W(110)/monoclinic HfO₂(010)/W(110) with an excess of 5.6 O atoms nm⁻², Hf atom (bonded to 6 O at 2.06 to 2.25 Å and 1 H at 2.15 Å; bonded to the added H; 2.7 Å into the monoclinic HfO2(010) from the electrode's outer plane) at interstitial H (1.3 Å outside the electrode's outer plane) in a stack by LAK ΔSCF on r2SCAN geometries (remark: atoms' shifts narrowly missed their lab check; one small model of the interface; a final state screened by an electron from the metal, up to 1 eV under the poorly screened one; the shift's zero is unsure by a few tenths of an eV; the frozen core made Hf's shifts 21% too large in test molecules) => Hf 4f core-level shift relative to the mean binding energy 3 to 5.5 Å from the metal in defect-free monoclinic HfO₂(010) -0.49 eV
MgO in Fm-3m, interstitial P, charge -1, no free-carrier scattering, 1e20 defects/cm³ by PBEsol (partly with r2SCAN force constants) + T-matrix and Boltzmann transport (remark: the same calculation in r2SCAN missed its lab check on dopants that give free carriers; the defect's scattering is probably a little low) => κ_L (300 K, massless defect, IFC perturbation only) 30.8 W/(m K)
hcp Ru (101̄1)[12̄10] symmetric tilt grain boundary containing Y, one impurity atom per 0.66 nm² by r2SCAN (remark: only its sign was checked against measurements) => solute-induced change in the work of separation per solute atom in the Rice-Wang model, solute staying where cleavage leaves it (negative = embrittling) -2.40 eV, solute-induced change in work of separation, without solute migration to a more stable surface site -0.58 J/m²
protolysis reaction MoI₄(g) + CH₃CH(CH₃)OH(g) → Mo(CH₃CH(CH₃)O)I3(g) + HI(g) by transition-state theory with Eckart tunneling on PW6B95-D3(BJ)//ωB97X-D3(BJ) (remark: the same calculation in ωB97M-V missed its lab check on rates) => log10 of the high-pressure-limit rate constant (cm³ molecule⁻¹ s⁻¹) at 100 °C -18.3, log10 of the high-pressure-limit rate constant (cm³ molecule⁻¹ s⁻¹) at 200 °C -17.6, log10 of the high-pressure-limit rate constant (cm³ molecule⁻¹ s⁻¹) at 300 °C -17.1, log10 of the high-pressure-limit rate constant (cm³ molecule⁻¹ s⁻¹) at 400 °C -16.7
In-Ga-O in the amorphous phase (In:Ga at. ratio 1:2), O atom (bonded to 1 In and 2 Ga; 3.90 Å from the defect) at interstitial H (charge +1; as a hydroxyl; nearest metals Ga at 2.2 Å, Ga at 2.4 Å, Ga at 2.7 Å, Ga at 2.7 Å and Ga at 2.8 Å) by HSE06 on r2SCAN geometries (remark: such values missed their lab check; a learned potential made the glass; includes a lasting rearrangement of the glass) => ¹⁷O quadrupolar coupling constant C_Q 5.78 MHz
monoclinic hafnia, Nb-for-Hf substitution paired with an Y-for-Hf substitution (NbHf–YHf), charge +1, spin 1/2, about C1 symmetry, nucleus: Hf with 7 O at 2.06 to 2.18 Å, 2.16 Å from the atom with the most spin by HSE06 (remark: the isotropic part lacks core polarization) => smallest-magnitude principal value of the ¹⁷⁷Hf hyperfine tensor -16.0 MHz, intermediate-magnitude principal value of the ¹⁷⁷Hf hyperfine tensor -17.3 MHz, largest-magnitude principal value of the ¹⁷⁷Hf hyperfine tensor -18.7 MHz
α-quartz SiO2 in P3221, Ge on Si's site next to interstitial Na, net spin 1 μB at charge 0 and 0 μB at charge -1, in a metastable form at charge -1 by HSE06 (remark: one charge is never the lowest (negative U)) => ε(0/-1) − E_v 5.44 eV, E_c − ε(0/-1) 2.38 eV
4H-SiC in P63mc, Al on Si's site next to Be on Si's site, 4H polytype, charge 0, spin 1/2, on the hexagonal site of Si and the quasi-cubic site of Si, about Cs symmetry, nucleus: Be with 2 C at 1.74 to 1.80 Å, part of the defect, 2.08 Å from the atom with the most spin by HSE06 (remark: the ground state is unsure; may be spin-contaminated) => smallest in absolute value of the three ⁹Be principal hyperfine couplings 6.51 MHz, ⁹Be hyperfine eigenvalue with the intermediate magnitude 7.53 MHz, largest-magnitude principal ⁹Be hyperfine value 13 MHz
diffusion of the interstitial N along the (101)[010] symmetric tilt grain boundary in θ-CuAl2 by PBEsol (remark: not checked against measurements; a lower structure of the clean boundary exists) => segregation energy referenced to the identical defect in bulk CuAl₂ (negative values favor segregation) -0.52 eV
Al(CH3)2Cp adsorbed on Al-terminated Ni2Al3(10-11) by detailed balance with unit sticking on optB88-vdW//rev-vdW-DF2 (remark: the same calculation in rev-vdW-DF2 missed its lab check on binding energies; an adsorbate's ring lies on the surface, and has nearly left its metal) => log10 of the thermal desorption rate constant k_des in s⁻¹ at 200 °C -0.6, log10 of the thermal desorption rate constant k_des in s⁻¹ at 300 °C 3.0, log10 of the thermal desorption rate constant k_des in s⁻¹ at 400 °C 5.6
gaseous Mn(NH2)(CO)3⁺, cation of: amidotricarbonylmanganese by ωB97M-V//ωB97X-D3(BJ) (remark: a ground state's spin is unsure) => multiplicity of the most stable spin state 6
clean (1̄11) face of ZrO₂ in the monoclinic phase, surface Zr atom (bonded to 6 O and H; 1.4 Å below the adsorbate-free surface's top heavy atom) beside intact adsorbed SiH2(NHtBu)2, adsorbed at a surface density of 0.75 × 10¹⁴ per cm² by r2SCAN ΔSCF on r2SCAN+rVV10 geometries (remark: its lab check passed, but had no case like this; less sure for a transition metal in a compound) => Zr 3d5/2 binding energy shift relative to the substrate peak 0.00 eV, Zr 3d5/2 XPS shift due to initial-state effects, measured from the substrate's own peak -0.01 eV, relaxation contribution to the Zr 3d5/2 chemical shift with respect to the substrate peak 0.01 eV
the reaction CH3OH* → CH2OH* + H* on Ir(111) precovered with 9.7 O per nm², 1.03 nm² cell by harmonic transition-state theory on RPBE//rev-vdW-DF2 (remark: the barrier may be too high, as the path starts above the reactants' lowest state; the layer rearranges into a higher form than its reference, and a lower one may exist; the search may have missed a lower arrangement of the layer) => log10 γ (reaction probability per gas-phase collision with the surface, no blocking by the layer, 300 °C) -16.7
P in place of Hf at the 180° domain wall on (010) in polar orthorhombic (Pca21) Hf0.5Zr0.5O2, with the tetragonal pattern reversed and the polar layers in register, which is locally Pbca, cations ordered in planes that alternate along c, charge +1, defect at (0, 0, 0) of the non-polar parent's cell, one defect per 53 Å² of wall, wall moving with oxygen crossing the cation plane by HSE06 on r2SCAN+rVV10 geometries (remark: not checked against measurements; the defect partly reverses its neighbours; a lower path may be missing; uncorrected for its images' field, which can attract the wall) => migration barrier for the domain-wall step through the defect, easier direction 1.271 eV, activation energy for the domain wall to step through the defect (harder direction) 1.469 eV, highest overall energy barrier for domain-wall motion past the defect in the easier direction 1.831 eV, largest overall uphill energy for the domain wall to get past the defect, harder of the two directions 1.832 eV
amorphous In-Ga-Zn oxide (In:Ga:Zn = 4:1:1), In atom (bonded to 5 O; to 4 O without the defect; 2.48 Å from the defect) at an O vacancy holding two H (charge +2; as one H on metal and a hydroxyl; the missing O was bonded to 4 In; nearest metals In at 2.1 Å, In at 2.3 Å, In at 2.5 Å, In at 2.6 Å and Ga at 3.3 Å) by HSE06 on r2SCAN geometries (remark: such values missed their lab check, which had only other elements; a learned potential made the glass) => ¹¹⁵In NQCC (C_Q) 314 MHz
SiH₃I + AlH₃ → SiH₄ + AlH₂I (gas-phase ligand exchange) by transition-state theory with Eckart tunneling on PBE0-D3(BJ)//ωB97X-D3(BJ) (remark: not checked against measurements) => log10 of the high-pressure-limit rate constant (cm³ molecule⁻¹ s⁻¹) at 100 °C -12.1, log10 of the high-pressure-limit rate constant (cm³ molecule⁻¹ s⁻¹) at 200 °C -12.2, log10 of the high-pressure-limit rate constant (cm³ molecule⁻¹ s⁻¹) at 300 °C -12.2, log10 of the high-pressure-limit rate constant (cm³ molecule⁻¹ s⁻¹) at 400 °C -12.2